{"formula": "YAg2", "sg": "I4/mmm", "case": "r2SCAN structure", "xc": "r2SCAN+SOC", "areal ballistic conductance for transport normal to the (001) plane [×10¹⁵ S/m²]": 0.419, "areal ballistic conductance for transport normal to the (100) plane [×10¹⁵ S/m²]": 0.445, "areal ballistic conductance for transport normal to the (110) plane [×10¹⁵ S/m²]": 0.470, "areal ballistic conductance for transport normal to the (101) plane [×10¹⁵ S/m²]": 0.451, "areal ballistic conductance for transport normal to the (111) plane [×10¹⁵ S/m²]": 0.467}
{"formula": "Ru2B3", "sg": "P6_3/mmc, No. 194", "xc": "RPBE", "remark": "not checked against measurements", "areal ballistic conductance for transport normal to the (0001) plane [×10¹⁵ S/m²]": 0.345, "areal ballistic conductance for transport normal to the (10-10) plane [×10¹⁵ S/m²]": 0.497, "areal ballistic conductance for transport normal to the (11-20) plane [×10¹⁵ S/m²]": 0.529, "areal ballistic conductance for transport normal to the (10-11) plane [×10¹⁵ S/m²]": 0.509, "orientation-averaged ballistic conductance per unit area [×10¹⁵ S/m²]": 0.500}
{"formula": "PtLuP", "sg": "P-6m2, No. 187", "case": "relaxed using the r2SCAN functional", "xc": "r2SCAN+SOC", "remark": "the lattice has imaginary phonons at 295 K in one or more functionals", "areal ballistic conductance for transport normal to the (0001) plane [×10¹⁵ S/m²]": 0.451, "areal ballistic conductance for transport normal to the (10-10) plane [×10¹⁵ S/m²]": 0.427, "areal ballistic conductance for transport normal to the (11-20) plane [×10¹⁵ S/m²]": 0.427, "areal ballistic conductance for transport normal to the (10-11) plane [×10¹⁵ S/m²]": 0.490}
{"formula": "CsCl-type AgLi", "sg": "Pm-3m, No. 221", "case": "relaxed using the r2SCAN functional", "xc": "DFT-r2SCAN", "areal ballistic conductance for transport normal to the (001) plane [×10¹⁵ S/m²]": 0.768, "areal ballistic conductance for transport normal to the (110) plane [×10¹⁵ S/m²]": 0.744, "areal ballistic conductance for transport normal to the (111) plane [×10¹⁵ S/m²]": 0.803}
{"formula": "ReNbSi", "sg": "Ima2, No. 46", "case": "geometry optimized at the r²SCAN level, axis convention c < a < b", "xc": "DFT-HSE06", "areal ballistic conductance for transport normal to the (111) plane [×10¹⁵ S/m²]": 0.140}
{"formula": "MnP-type PdSi", "xc": "RPBE", "remark": "not checked against measurements", "areal ballistic conductance for transport normal to the (001) plane [×10¹⁵ S/m²]": 0.448, "areal ballistic conductance for transport normal to the (100) plane [×10¹⁵ S/m²]": 0.596, "areal ballistic conductance for transport normal to the (010) plane [×10¹⁵ S/m²]": 0.493, "areal ballistic conductance for transport normal to the (110) plane [×10¹⁵ S/m²]": 0.540, "areal ballistic conductance for transport normal to the (101) plane [×10¹⁵ S/m²]": 0.565, "areal ballistic conductance for transport normal to the (011) plane [×10¹⁵ S/m²]": 0.496}
{"formula": "Bi3Sr", "sg": "Pm-3m, No. 221", "case": "relaxed using the r2SCAN functional", "xc": "r2SCAN+SOC", "remark": "without dispersion, so weakly bound layers or chains may lie too far apart", "areal ballistic conductance for transport normal to the (001) plane [×10¹⁵ S/m²]": 0.455, "areal ballistic conductance for transport normal to the (110) plane [×10¹⁵ S/m²]": 0.457, "areal ballistic conductance for transport normal to the (111) plane [×10¹⁵ S/m²]": 0.468}
{"formula": "PtBaSi", "sg": "P2_13, No. 198", "case": "relaxed using the r2SCAN functional", "xc": "DFT-HSE06", "areal ballistic conductance for transport normal to the (001) plane [×10¹⁵ S/m²]": 0.163, "areal ballistic conductance for transport normal to the (110) plane [×10¹⁵ S/m²]": 0.172, "areal ballistic conductance for transport normal to the (111) plane [×10¹⁵ S/m²]": 0.175}
{"formula": "ReYB4", "sg": "Pbam, No. 55", "case": "geometry optimized at the r²SCAN level, axis convention c < a < b", "xc": "r2SCAN+SOC", "areal ballistic conductance for transport normal to the (001) plane [×10¹⁵ S/m²]": 0.238, "areal ballistic conductance for transport normal to the (100) plane [×10¹⁵ S/m²]": 0.284, "areal ballistic conductance for transport normal to the (010) plane [×10¹⁵ S/m²]": 0.164, "areal ballistic conductance for transport normal to the (110) plane [×10¹⁵ S/m²]": 0.267, "areal ballistic conductance for transport normal to the (101) plane [×10¹⁵ S/m²]": 0.267, "areal ballistic conductance for transport normal to the (011) plane [×10¹⁵ S/m²]": 0.235}
{"formula": "H-phase Ti2CS", "case": "relaxed using the r2SCAN functional", "xc": "LAK", "areal ballistic conductance for transport normal to the (0001) plane [×10¹⁵ S/m²]": 0.211, "areal ballistic conductance for transport normal to the (10-10) plane [×10¹⁵ S/m²]": 0.277, "areal ballistic conductance for transport normal to the (11-20) plane [×10¹⁵ S/m²]": 0.280, "areal ballistic conductance for transport normal to the (10-11) plane [×10¹⁵ S/m²]": 0.276}
{"formula": "VHfSi", "sg": "P4/nmm, No. 129", "case": "relaxed using the r2SCAN functional", "xc": "DFT-r2SCAN", "areal ballistic conductance for transport normal to the (001) plane [×10¹⁵ S/m²]": 0.289, "areal ballistic conductance for transport normal to the (100) plane [×10¹⁵ S/m²]": 0.545, "areal ballistic conductance for transport normal to the (110) plane [×10¹⁵ S/m²]": 0.477, "areal ballistic conductance for transport normal to the (101) plane [×10¹⁵ S/m²]": 0.499, "areal ballistic conductance for transport normal to the (111) plane [×10¹⁵ S/m²]": 0.467}
{"formula": "PdBaAs2", "sg": "Cmcm, No. 63", "case": "geometry optimized at the r²SCAN level, axis convention c < a < b", "xc": "DFT-HSE06", "areal ballistic conductance for transport normal to the (111) plane [×10¹⁵ S/m²]": 0.380}
{"formula": "Sn2Rh", "sg": "Cmce, No. 64", "case": "relaxed using the r2SCAN functional, b the shortest axis and a the longest", "xc": "DFT-PBEsol", "areal ballistic conductance for transport normal to the (001) plane [×10¹⁵ S/m²]": 0.417, "areal ballistic conductance for transport normal to the (100) plane [×10¹⁵ S/m²]": 0.165, "areal ballistic conductance for transport normal to the (010) plane [×10¹⁵ S/m²]": 0.414, "areal ballistic conductance for transport normal to the (110) plane [×10¹⁵ S/m²]": 0.378, "areal ballistic conductance for transport normal to the (101) plane [×10¹⁵ S/m²]": 0.380, "areal ballistic conductance for transport normal to the (011) plane [×10¹⁵ S/m²]": 0.391}
{"formula": "CaBe2Ge2-type Pt2SrAs2", "case": "relaxed using the r2SCAN functional", "xc": "DFT-HSE06", "areal ballistic conductance for transport normal to the (001) plane [×10¹⁵ S/m²]": 0.223, "areal ballistic conductance for transport normal to the (100) plane [×10¹⁵ S/m²]": 0.553, "areal ballistic conductance for transport normal to the (110) plane [×10¹⁵ S/m²]": 0.553, "areal ballistic conductance for transport normal to the (101) plane [×10¹⁵ S/m²]": 0.520, "areal ballistic conductance for transport normal to the (111) plane [×10¹⁵ S/m²]": 0.538}
{"formula": "CuZrSiAs", "sg": "P4/nmm, No. 129", "case": "relaxed using the r2SCAN functional", "xc": "DFT-r2SCAN", "areal ballistic conductance for transport normal to the (001) plane [×10¹⁵ S/m²]": 0.141, "areal ballistic conductance for transport normal to the (100) plane [×10¹⁵ S/m²]": 0.290, "areal ballistic conductance for transport normal to the (110) plane [×10¹⁵ S/m²]": 0.255, "areal ballistic conductance for transport normal to the (101) plane [×10¹⁵ S/m²]": 0.277, "areal ballistic conductance for transport normal to the (111) plane [×10¹⁵ S/m²]": 0.250}
{"formula": "YRh2Si2", "sg": "I4/mmm", "xc": "TASK", "remark": "not checked against measurements", "areal ballistic conductance for transport normal to the (001) plane [×10¹⁵ S/m²]": 0.584, "areal ballistic conductance for transport normal to the (100) plane [×10¹⁵ S/m²]": 0.448, "areal ballistic conductance for transport normal to the (110) plane [×10¹⁵ S/m²]": 0.436, "areal ballistic conductance for transport normal to the (101) plane [×10¹⁵ S/m²]": 0.464, "areal ballistic conductance for transport normal to the (111) plane [×10¹⁵ S/m²]": 0.456, "orientation-averaged ballistic conductance per unit area [×10¹⁵ S/m²]": 0.496}
{"formula": "Ba3Ge5", "sg": "Cmcm, No. 63", "case": "at the r2SCAN equilibrium geometry, lattice constants ordered b < a < c", "xc": "DFT-HSE06", "areal ballistic conductance for transport normal to the (111) plane [×10¹⁵ S/m²]": 0.209}
{"formula": "Cu3Au-type Ir3Hf", "xc": "LAK", "remark": "not checked against measurements", "areal ballistic conductance for transport normal to the (001) plane [×10¹⁵ S/m²]": 0.866, "areal ballistic conductance for transport normal to the (110) plane [×10¹⁵ S/m²]": 0.832, "areal ballistic conductance for transport normal to the (111) plane [×10¹⁵ S/m²]": 0.839, "orientation-averaged ballistic conductance per unit area [×10¹⁵ S/m²]": 0.846}
{"formula": "AlNi2Lu2", "sg": "Immm, No. 71", "case": "r2SCAN-optimized geometry with lattice parameters a < b < c", "xc": "DFT-r2SCAN", "areal ballistic conductance for transport normal to the (111) plane [×10¹⁵ S/m²]": 0.600}
{"formula": "GaAu2", "sg": "Cmc2_1, No. 36", "case": "crystal structure from r2SCAN, cell edges a, c, b in order of increasing length", "xc": "LAK", "areal ballistic conductance for transport normal to the (111) plane [×10¹⁵ S/m²]": 0.311}
{"formula": "anti-NiAs-type RhB", "case": "relaxed using the r2SCAN functional", "xc": "DFT-HSE06", "areal ballistic conductance for transport normal to the (0001) plane [×10¹⁵ S/m²]": 0.469, "areal ballistic conductance for transport normal to the (10-10) plane [×10¹⁵ S/m²]": 0.317, "areal ballistic conductance for transport normal to the (11-20) plane [×10¹⁵ S/m²]": 0.324, "areal ballistic conductance for transport normal to the (10-11) plane [×10¹⁵ S/m²]": 0.390}
{"formula": "Re3B", "sg": "Cmcm", "xc": "TASK", "remark": "not checked against measurements; the lattice has imaginary phonons at 295 K in one or more functionals", "areal ballistic conductance for transport normal to the (111) plane [×10¹⁵ S/m²]": 0.907, "orientation-averaged ballistic conductance per unit area [×10¹⁵ S/m²]": 0.799}
{"formula": "orthorhombic OsB2", "sg": "Pmmn, No. 59", "case": "crystal structure from r2SCAN, cell edges a, c, b in order of increasing length", "xc": "r2SCAN+SOC", "areal ballistic conductance for transport normal to the (111) plane [×10¹⁵ S/m²]": 0.448}
{"formula": "AuLa", "sg": "Cmcm, No. 63", "case": "crystal structure from r2SCAN, cell edges a, c, b in order of increasing length", "xc": "DFT-r2SCAN", "areal ballistic conductance for transport normal to the (001) plane [×10¹⁵ S/m²]": 0.434, "areal ballistic conductance for transport normal to the (100) plane [×10¹⁵ S/m²]": 0.461, "areal ballistic conductance for transport normal to the (010) plane [×10¹⁵ S/m²]": 0.437, "areal ballistic conductance for transport normal to the (110) plane [×10¹⁵ S/m²]": 0.473, "areal ballistic conductance for transport normal to the (101) plane [×10¹⁵ S/m²]": 0.488, "areal ballistic conductance for transport normal to the (011) plane [×10¹⁵ S/m²]": 0.432}
{"formula": "Pd2PbBi", "sg": "Cmc21", "case": "r2SCAN structure, axes b < a < c", "xc": "DFT-HSE06", "areal ballistic conductance for transport normal to the (001) plane [×10¹⁵ S/m²]": 0.309, "areal ballistic conductance for transport normal to the (100) plane [×10¹⁵ S/m²]": 0.363, "areal ballistic conductance for transport normal to the (010) plane [×10¹⁵ S/m²]": 0.383, "areal ballistic conductance for transport normal to the (110) plane [×10¹⁵ S/m²]": 0.399, "areal ballistic conductance for transport normal to the (101) plane [×10¹⁵ S/m²]": 0.362, "areal ballistic conductance for transport normal to the (011) plane [×10¹⁵ S/m²]": 0.359}
{"formula": "TlPdY", "sg": "P-62m, No. 189", "case": "relaxed using the r2SCAN functional", "xc": "DFT-r2SCAN", "areal ballistic conductance for transport normal to the (0001) plane [×10¹⁵ S/m²]": 0.567, "areal ballistic conductance for transport normal to the (10-10) plane [×10¹⁵ S/m²]": 0.264, "areal ballistic conductance for transport normal to the (11-20) plane [×10¹⁵ S/m²]": 0.263, "areal ballistic conductance for transport normal to the (10-11) plane [×10¹⁵ S/m²]": 0.542}
{"formula": "YPd2Ge", "sg": "Pnma", "case": "r2SCAN structure, axes c < b < a", "xc": "DFT-HSE06", "areal ballistic conductance for transport normal to the (001) plane [×10¹⁵ S/m²]": 0.157, "areal ballistic conductance for transport normal to the (100) plane [×10¹⁵ S/m²]": 0.196, "areal ballistic conductance for transport normal to the (010) plane [×10¹⁵ S/m²]": 0.285, "areal ballistic conductance for transport normal to the (110) plane [×10¹⁵ S/m²]": 0.235, "areal ballistic conductance for transport normal to the (101) plane [×10¹⁵ S/m²]": 0.182, "areal ballistic conductance for transport normal to the (011) plane [×10¹⁵ S/m²]": 0.214}
{"formula": "Pd2SrAs2", "sg": "I4/mmm, No. 139", "case": "relaxed using the r2SCAN functional", "xc": "DFT-r2SCAN", "areal ballistic conductance for transport normal to the (001) plane [×10¹⁵ S/m²]": 0.596, "areal ballistic conductance for transport normal to the (100) plane [×10¹⁵ S/m²]": 0.458, "areal ballistic conductance for transport normal to the (110) plane [×10¹⁵ S/m²]": 0.455, "areal ballistic conductance for transport normal to the (101) plane [×10¹⁵ S/m²]": 0.477, "areal ballistic conductance for transport normal to the (111) plane [×10¹⁵ S/m²]": 0.467}
{"formula": "IrTa", "sg": "Pmma, No. 51", "case": "relaxed using the r2SCAN functional, b the shortest axis and a the longest", "xc": "DFT-r2SCAN", "areal ballistic conductance for transport normal to the (111) plane [×10¹⁵ S/m²]": 0.955}
{"formula": "AgCa", "sg": "Cmcm, No. 63", "case": "crystal structure from r2SCAN, cell edges a, c, b in order of increasing length", "xc": "DFT-PBEsol", "areal ballistic conductance for transport normal to the (001) plane [×10¹⁵ S/m²]": 0.631, "areal ballistic conductance for transport normal to the (100) plane [×10¹⁵ S/m²]": 0.419, "areal ballistic conductance for transport normal to the (010) plane [×10¹⁵ S/m²]": 0.479, "areal ballistic conductance for transport normal to the (110) plane [×10¹⁵ S/m²]": 0.437, "areal ballistic conductance for transport normal to the (101) plane [×10¹⁵ S/m²]": 0.579, "areal ballistic conductance for transport normal to the (011) plane [×10¹⁵ S/m²]": 0.621}
{"formula": "L12 Pd3Y", "case": "relaxed using the r2SCAN functional", "xc": "r2SCAN+SOC", "areal ballistic conductance for transport normal to the (001) plane [×10¹⁵ S/m²]": 0.419, "areal ballistic conductance for transport normal to the (110) plane [×10¹⁵ S/m²]": 0.450, "areal ballistic conductance for transport normal to the (111) plane [×10¹⁵ S/m²]": 0.478}
{"formula": "L21 InAg2Y", "case": "relaxed using the r2SCAN functional", "xc": "DFT-r2SCAN", "areal ballistic conductance for transport normal to the (001) plane [×10¹⁵ S/m²]": 0.446, "areal ballistic conductance for transport normal to the (110) plane [×10¹⁵ S/m²]": 0.446, "areal ballistic conductance for transport normal to the (111) plane [×10¹⁵ S/m²]": 0.476}